Within r2SCAN+rVV10, rhombohedral CaAl$_2$Sb$_2$O$_7$ [R32, No. 155] is found to have a bulk modulus B$_0$ of 71 GPa.